r2SCAN gives mode I cleavage on (0001) in pentatitanium trisilicide (No. 193) (Mn5Si3-type structure, cut between atomic planes 1.28 Å apart, with Ti outermost on one side and Ti and Si on the other) (remark: r2SCAN probably overstates the clean faces' magnetism) an energy per unit area to pull the two half-crystals rigidly apart by 1.05 Å of 2.232 J m⁻², an energy per unit area to pull the two half-crystals rigidly apart by 1.4 Å of 2.848 J m⁻², an energy per unit area to pull the two half-crystals rigidly apart by 1.9 Å of 3.448 J m⁻², an energy per unit area to pull the two half-crystals rigidly apart by 2.6 Å of 3.898 J m⁻², an energy per unit area to pull the two half-crystals rigidly apart by 3.6 Å of 4.141 J m⁻² and an unrelaxed cleavage energy at full separation of 4.277 J m⁻².
HSEsol predicts that the (Sn_Hf + Sn_Hf) complex in monoclinic hafnium oxide (No. 14) (in its lowest form at each charge) (remark: its two charges lie on unlike sites or axes; not checked against measurements) has a transition level (2−/0) above Ev of 4.60 eV, a pressure coefficient of the (0/-2) transition level relative to the valence band maximum of 59 meV/GPa and a shift per unit pressure of the (0/-2) trap depth measured from the conduction band edge, EC − ET of -48 meV/GPa.
r2SCAN predicts that a Zn atom (neighbours O at 1.94, 2.03, 2.08, 2.11 and 2.16 Å; nearest metal Zn at 2.68 Å; 2.79 Å from the defect) at interstitial H (charge +1; as a hydroxyl; nearest metals Zn at 2.2 Å, In at 2.5 Å, In at 2.7 Å, Zn at 2.8 Å and Zn at 2.9 Å) in amorphous In-Zn mixed oxide with a molar In-to-Zn ratio of 1:2 (remark: not checked against measurements; a learned potential made the glass; without the cell's charged background, about 0.2 eV higher per unit of positive charge; with the core hole its sign may differ) has a ΔEB(Zn 1s, initial state) with respect to the pristine-film Zn average of -0.07 eV and an initial-state Zn 1s core-level binding energy shift relative to the same atom in the defect-free structure of -0.27 eV.
harmonic transition-state theory on RPBE//rev-vdW-DF2 predicts that the reaction Ru(EtCp)2* → Ru(cyclo[C(CHCH3)CHCHCHCH])(EtCp)* + H* on Al-terminated RuAl(100) precovered with 13.6 H per nm² (1.61 nm² cell) (remark: any barrier to entering the layer is left out; may be too fast, as any rise to the separated fragments isn't counted) has a log10(sr) at 300 °C, with sr the reactive sticking coefficient without blocking by the layer of -16.7.
ωB97M-V//ωB97X-D3(BJ) gives the gas-phase dissociation Fe(dmbd)(CO)3⁺ → Fe(CO)3 + dmbd⁺ (dmbd: 2,3-dimethylbutadiene) (remark: not checked against measurements; the double hybrid and the other functionals disagree) an E_diss at 0 K of 3.75 eV.
r2SCAN molecular dynamics gives one impact of a neutral 50 eV Ar atom on bare W(110) (incident along the normal, on a line that passes 1.57 Å from W at the top and 1.69 Å from W at the top, slab at 0 K) (remark: one trajectory, not a mean) a residual kinetic energy of the retained atoms when the run ends at 691 fs of 7.87 eV, a ΔPE at the last time step (691 fs) of 9.62 eV and a heat carried away to the surrounding material via damping during the entire 691 fs simulation of 19.39 eV.
r2SCAN gives the Ni_Ga defect in β-gallium oxide (charge +1, on the Ga site with 6 O at 1.94 to 2.07 Å) an O Bader charge averaged over 6 atoms located 1.9 Å from the center of the defect of -1.14 e, a Ga Bader charge averaged over 4 atoms located 3.1 Å from the center of the defect of 1.99 e, a Ga Bader charge averaged over 3 atoms located 3.3 Å from the center of the defect of 1.91 e and a Ga Bader charge averaged over 2 atoms located 3.4 Å from the center of the defect of 1.91 e.
r2SCAN on HSE06 geometries predicts that Ga on Al's site next to a vacancy of Al in α-Al2O3 (R-3c) (charge -1, spin 1, about C1 symmetry, nucleus: O with 4 Al at 1.86 to 2.04 Å, 9.21 Å from the atom with the most spin) (remark: in a test radical the isotropic part was over 25% off the all-electron value) has an isotropic part of the ¹⁷O hyperfine tensor of -11.3 MHz and a uniaxial hyperfine constant b of the oxygen-17 nucleus (A∥ = a + 2b) of -11.2 MHz.
PBEsol gives the band of the umbrella of CH3 bonded to Si (3 modes per cell) at the reacting site after the step O-H* + SiMe3(NMe2) → O-SiMe3* + HNMe2 on Si(100)-(2×1) with 0.5 ML OH and 0.5 ML H (one of each on every dimer, OH all on one side of the row) (1.2 nm² cell) (remark: not checked against measurements; the product may have lower forms) an IIR per cell (E ⊥ surface) of 19 km/mol.
r2SCAN gives an α-In2Se3-type monolayer of AlGaTe3 (Te-Al-Te-Ga-Te from the bottom) (the polar form is the one with its fourfold metal below, in a form with sixfold metals and the middle anion centred (AbCaB), on the polar form's lattice) (remark: not checked against measurements; the gap closes away from the polar form, so it's sensitive to the k-mesh; the polar form is unstable) a relative energy with respect to the polar structure of 271.90 meV per 5-atom cell.
rev-vdW-DF2 predicts that NH3 adsorbed on O-precovered Ru(0001) with 13.8 O atoms per nm² (1.02 nm² cell) has a d(N_ads–Ru_surf), shortest of 2.21 Å and a r_max(N–H), adsorbate-internal bonds of 1.03 Å.
RPBE//r2SCAN+rVV10 gives the etch step HCl(g) → Cl (on 2 Zr) + H (on 1 O), with the surface's O-Zr formed (HCl splitting its H-Cl bond, starting over Zr and O) on clean m-ZrO2 (001) surface (1.07 nm² cell) (remark: not checked against measurements; other bonds change too; the surface is metastable, as it has a lower form) an energy of the same dissociation relative to the separated reactants, product in its lowest-energy structure found even if bonded otherwise than in the equation of -1.62 eV.
r2SCAN gives an O atom (bonded to 3 Ga; 3.48 Å from the defect) at an O vacancy (charge +2; the missing O was bonded to 2 Ga and 1 Zn; nearest metals Ga at 2.0 Å, Ga at 2.3 Å, Zn at 2.5 Å, Ga at 3.1 Å and Ga at 3.4 Å) in amorphous Ga-Zn mixed oxide with a molar Ga-to-Zn ratio of 2:1 (remark: such values missed their lab check; a learned potential made the glass; includes a lasting rearrangement of the glass) a nuclear quadrupole coupling constant C_Q of ¹⁷O of 5.20 MHz and an electric-field-gradient (EFG) asymmetry η of 0.19.
HSE06 gives the (N_O + Si_Al) complex in rhombohedral perovskite lanthanum aluminate (in its lowest form at each charge) (remark: not checked against measurements) a donor level (0/1+) above Ev of 1.71 eV.
r2SCAN gives an ordered alloy with C on 1 of 8 N sites in AlN (P63mc) (wurtzite structure, neutral Al8N7C cell of symmetry Cm, in tension along [0001], other stresses relaxed) (remark: the structure may change to another form before the highest stress; the cell distorts with no load, and only one orientation of that was followed) a strain energy at 5.9% tensile strain of 26.7 meV/atom, a strain energy at 8.4% tensile strain of 58.7 meV/atom, a strain energy at 10.9% tensile strain of 103.4 meV/atom, a strain energy at 13.4% tensile strain of 158.5 meV/atom and a strain energy at 15.9% tensile strain of 220.6 meV/atom.
optB88-vdW on rev-vdW-DF2 geometries gives an ordered monolayer of the carboxylic acid C7H5F9O2 (R-COOH → RCOO* + ½ H2, R = 1H,1H,2H,2H-perfluorohexyl) on (0001) face of bare cobalt (3.81 molecules per nm², 2 per cell) (remark: this kind of calculation missed its lab check; such changes were mostly too negative; noisy by about 0.05 eV) a work function change upon coating of 0.64 eV.
rev-vdW-DF2 predicts that a 4-atom bismuth cluster on the bare (110) surface of rutile TiO2 (lowest form found, unreacted with the surface) (remark: the same calculation in r2SCAN+rVV10 missed its lab check; depends on the slab's thickness) has an average adatom–adatom binding energy per atom of the cluster, isolated-adatom reference (positive = attractive) of 1.35 eV, an energy required to detach a single atom from the cluster onto the bare surface as an isolated adatom of 1.62 eV, a per-atom atomisation energy of the adsorbed cluster into gas-phase atoms, leaving the clean slab of 2.46 eV and an energy cost of dividing into two surface-bound clusters with 2 and 2 atoms of 2.06 eV.
r2SCAN+rVV10 predicts that a slab model of the antipolar orthorhombic Pbca ZrO2 (001) surface (free-standing, 6 cation layers) (indexed on a 10.1 × 5.3 × 5.1 Å cell, bare, doped with 1 Al for Zr and 1 interstitial H per 53 Å² cell, dopants in the middle layers) (remark: not checked against measurements; includes a lasting rearrangement of the host; the k-mesh can miss a band edge) has an IE (higher-E_vac face) of 7.70 eV, an IP (surface with the lower vacuum level) of 6.63 eV, an electron affinity (E_vac − EC), higher-E_vac face of 4.18 eV, an electron affinity (EA) on the lower-vacuum-level side of 3.11 eV and a calculated Eg (counting any surface states) of 3.51 eV.
r2SCAN gives an O atom (bonded to 4 In; 3.50 Å from the defect) at an O vacancy (charge 0; the missing O was bonded to 1 In and 2 Ga; nearest metals Ga at 1.1 Å, Ga at 1.7 Å, In at 2.6 Å, In at 3.0 Å and Zn at 3.3 Å) in amorphous multicomponent oxide with In, Ga and Zn cations in a mole ratio of 2:1:1 (remark: not checked against measurements; a learned potential made the glass; with the core hole its sign may differ) a ΔEB(O 1s, initial state) with respect to the pristine-film O average of 0.23 eV and an initial-state O 1s core-level binding energy shift relative to the same atom in the defect-free structure of -0.03 eV.
HISS predicts that the (Hf_Si + O_i) complex in beta-silicon nitride (net spin 1 μB at charge -1 and 0 μB at charge -2, in a metastable form at charge -1) (remark: one charge is never the lowest (negative U); this method missed its lab check) has a double acceptor level (2−/1−) above Ev of 2.43 eV and a double acceptor level (2−/1−) below Ec of 4.19 eV.
LDA gives rocksalt-structured GaN with 12.5% of its cation sites taken by Be and 12.5% by Sn (stress-free, one quasi-random Ga36Be6Sn6N48 cell) (remark: the same calculation in r2SCAN+rVV10 missed its lab check) a relative energy (wurtzite phase = 0) of 743.0 meV per formula unit.
rev-vdW-DF2//r2SCAN+rVV10 predicts that the reaction Al(NMe2)2* + F* + HNMe2(g) → Al(NMe2)3* + HF(g) at a top Al atom (originally bonded to 6 F) on 6-fold site of α-AlF3(01-12) (1.92 nm² cell) (remark: not checked against measurements; a state may be metastable) has a ligand-uptake reaction energy of 0.96 eV.
ωB97X-D3(BJ) gives an intermediate of the gas-phase protolysis Co(EtCp)2 + HCl → Co(EtCp)Cl + EtCpH (doublet, whose only reacting bonds are the old Co-C and the new H-C; EtCpH: 1-ethylcyclopentadiene) an interatomic distance R(Co-C) for the bond cleaved during the reaction of 2.05 Å, a Co-C MBO (bond broken on reaction) of 2.02, an interatomic distance R(H-Cl) for the bond cleaved during the reaction of 2.09 Å, a H-Cl MBO (bond broken on reaction) of 0.23, a Co-Cl bond distance (bond that forms during the reaction) of 3.78 Å and a bond order (Mayer) of the Co–Cl bond formed on going from reactants to products of 0.05.
LAK on r2SCAN geometries gives an O atom (bonded to 4 In at 2.14 to 2.35 Å) in amorphous In-Ga mixed oxide with a molar In-to-Ga ratio of 3:1 (defect-free, quenched sample 5) (remark: such values missed their lab check; a learned potential made the glass) a nuclear quadrupole coupling constant C_Q of ¹⁷O of 1.98 MHz.
LAK on r2SCAN geometries gives an O atom (bonded to 1 In and 2 Zn; 2.97 Å from the defect) at an O vacancy with one H 2.2 Å away (charge -1; as H on metal; the missing O was bonded to 2 Ga and 1 Zn; the metals nearest to the vacant site are Ga at 1.6 Å, Zn at 1.7 Å, Ga at 2.7 Å, Zn at 3.1 Å and Zn at 3.2 Å) in amorphous multicomponent oxide with In, Ga and Zn cations in a mole ratio of 1:1:2 (remark: such values missed their lab check; a learned potential made the glass; metals trap two of the electrons, and in HSE06 such forms are almost never as stable as charge +1; includes a lasting rearrangement of the glass) a nuclear quadrupole coupling constant C_Q of ¹⁷O of 4.36 MHz.
r2SCAN + one-dimensional multiphonon theory with HSE06 coupling predicts that the (Vac_O + Vac_O) complex in ordered Hf0.5Zr0.5O2 (No. 7) (on the O site with 2 Hf + 2 Zr neighbours at a mean 2.19 Å and the O site with 2 Hf + 2 Zr neighbours at a mean 2.19 Å, net spin 1 μB at charge +1 and 0 μB at charge 0, in a metastable form at charge +1) (remark: other routes probably dominate; such values missed their lab check badly, and real capture can be far faster) has a direct NMP electron capture cross section, 300 K, charge state +1 of 3.2e-15 cm².
r2SCAN-D4//ωB97X-D3(BJ) gives the protolytic cleavage of a ligand from MoBr4 by (CH3)2NNH2 yielding Mo(CH3N(CH3)NH)Br3 and HBr in the gas phase (remark: the same calculation in ωB97M-V missed its lab check on transition metals' reaction enthalpies) a ΔH_rxn at 298 K of -9.3 kJ/mol.
HSE06 predicts that the (Cl_C + N_C) complex in 4H-silicon carbide (No. 186) (in its lowest form at each charge) (remark: not checked against measurements) has a V_rel (q = 0) of 13.3 Å^3, a dE_f/dε for biaxial strain in the (001) plane, tension positive, q = 0 of -376 meV/%, a dE_f/dε for uniaxial stress ∥ [100] (ε > 0 in tension, q = 0, min. over orientations) of -259 meV/% and a strain sensitivity of the defect formation energy under [100] uniaxial tensile stress, signed maximum over orientations (q = 0) of -84 meV/%.
r2SCAN+rVV10 predicts that the reaction CH3* + H* → CH4(g) (recombinative desorption) at two bonded surface atoms (In-CH3 and As-H) on otherwise unpassivated InAs(110) surface (1.57 nm² cell) (remark: not checked against measurements) has an overall reaction energy, products separated of -0.44 eV, a surface reaction energy excluding product desorption of -0.65 eV and an E_des of the gaseous product of 0.21 eV.
ωB97X-D3(BJ) gives gaseous Si(CH3)2(N(CH3)2)(NH2) a permanent electric dipole moment (μ) of 0.47 D.
PBE0-D3(BJ)/SMD//B3LYP-D4 gives the aqueous cleavage of the Si-O bond of SiF3-OSi(OH)3 (a cluster model of SiO2) by H3PO4 (6 further explicit waters, etchant at 1 mol/L, associative path) (remark: this method missed its lab check) a ΔG(separated reactants → TS4) at 25 °C (H transfer with Si–O bond breaking) of 42.7 kJ/mol and a free energy of the product complex with respect to the isolated reactants at 25 °C of 17.8 kJ/mol.
r2SCAN-D4//ωB97X-D3(BJ) predicts that the gas-phase dissociative ionization e⁻ + Y(OEt)3 → Y(OEt)2⁺ + OEt + 2 e⁻ (remark: not checked against measurements; a structure keeps a stray imaginary mode) has an Eth (thermochemical, 0 K) of 9.80 eV.